First-principles data

- fragmentation of surface-bound Mo(NH)I into surface-bound MoI and NH on the (001) face of beta-Mo2N terminated by molybdenum and nitrogen: r²SCAN+rVV10//rev-vdW-DF2 (remark: the same calculation in rev-vdW-DF2 missed its lab check; the program warned about an electronic state; a lower path, on which other bonds change too, may exist) activation barrier from the adsorbed reactant 1.31 eV